r2SCAN meta-GGA run on Fe3Rh (I4/mmm), (100) surface finished: vacuum work function = 4.5 eV
r2SCAN meta-GGA run on RuO2 (Pa-3, no. 205), (211) surface finished: surface energy per unit area = 1.7 J m⁻²